DFT results

Crystal & System & Functional & Remark & Out-of-plane polarization in the film's middle as a share of the bulk's [%] \\
\hline
Mo(110)/w-Al$_{0.67}$Sc$_{0.33}$N(0001)/Mo(110) capacitor in short circuit & 8 cation planes thick, ordered alloy with zigzag chains of the rarer cation, bcc Mo strained to fit the film, single domain, with 1/3 O added for each outermost cation at its top interface, polarized toward the top interface & r2SCAN+rVV10 & not checked against measurements; an interface reacted & 101 \\